Calculated properties

Within HSE06 on r2SCAN geometries, a Ga atom (bonded to 4 O at 1.81 to 1.89 Å) (the higher in coupling of 2 such) in amorphous Ga-Zn-O with Ga:Zn = 1:1 (melt-quench model no. 6, without defects) (remark: such values missed their lab check; a learned potential made the glass) is found to have a ⁷¹Ga NMR quadrupolar coupling parameter C_Q of -16.8 MHz.
the reaction Rh(CH2CHCHCH2)(Cp)* + H* → Rh(CH2CHCHCH2)* + CpH* on Rh(211) precovered with 11.2 H per nm² (surface cell area 1.78 nm²) was studied in harmonic transition-state theory on r2SCAN+rVV10//rev-vdW-DF2 (remark: the same calculation in rev-vdW-DF2 missed its lab check on clean surfaces' barriers; the barrier may be too low, as DFT didn't follow the whole path; DFT didn't follow the whole path; the slab's lower magnetic state isn't used; may be too fast, as any rise to the separated fragments isn't counted), where its log10 k_fwd (s⁻¹ per site, unit coverages) at 200 °C equals 4.5, its log10 k_fwd (s⁻¹ per site, unit coverages) at 300 °C equals 6.0 and its log10 k_fwd (s⁻¹ per site, unit coverages) at 400 °C equals 7.1.
Zr in solid solution in hafnium diboride (#191) (Δμ_i ≤ 0 and vacancy E_f ≥ 0 as the only bounds on the rich limits, no limits from other compounds) was studied in PBEsol on r2SCAN geometries (remark: the same calculation in r2SCAN missed its lab check; may not be converged with the cell's size; this route is in doubt), where its activation energy for Hf-vacancy-mediated diffusion at equilibrium under Hf-rich conditions, referenced to the most stable site equals 11.84 eV and its equilibrium E_a for Hf-vacancy-assisted diffusion from the ground-state site, B-rich equals 8.60 eV.
Within r2SCAN molecular dynamics, one impact of a neutral 25 eV Ar atom on fluorinated monoclinic HfO2(-111) with 18.3 F per nm², after 4.6 exchanges per nm² of O for 2 F (0 K slab, normal-incidence trajectory whose line lies 0.85 Å from F 2.1 Å under the top and 1.61 Å from Hf 2.9 Å under the top) (remark: not checked against measurements; one trajectory, not a mean) is found to have an outgoing angle of the reflected argon atom with respect to the surface normal of 22 ° and a scattering angle of reflected Ar relative to the incident direction of 158 °.